## NH₂NH(ad) on a Rh(211) slab preloaded with 1.7 C5H4Et groups per nm², cell cross-section 1.78 nm^2
rev-vdW-DF2 results
d_min(N–Rh), adsorbate N to surface Rh: 2.05 Å
N–H bond length in the adsorbate: 1.03 Å
r(N–N) within the adsorbate: 1.43 Å